Simulation summary

| formula | symmetry | method | cell volume per atom [Å³ per atom] |
|---|---|---|---|
| monoclinic Mg$_{2}$CdHgZnSe$_{5}$ | Cm | SevenNet-l3i5 (machine-learned potential) | 28 |
| monoclinic Ca$_{3}$La$_{3}$As$_{2}$PS$_{3}$ | Cm | PET-MAD-S 1.6 (machine-learned potential) | 27 |